compound & space group & theory & electric field gradient (EFG) Vzz at rhodium nuclei [×10²¹ V/m²] & asymmetry parameter of the electric field gradient at Rh \\
\hline
Au5Rh2Ba12 & C2/m, No. 12 & r²SCAN & 3.31 & 0.15 \\